First-principles data

Task: estimate the DD-r2SCANH with spin-orbit coupling result for orthorhombic Sr2LiNH2 (Pnma).
Answer: calculated band gap 3.0 eV